r2SCAN+rVV10 gives Li (single atom) / free-standing pristine 1L 1H-MoS2 (where it lands) (remark: the spin state depends on the k-mesh) a Li magnetic moment (Hirshfeld) of 0.00 μ_B and a total magnetisation of 1 μ_B.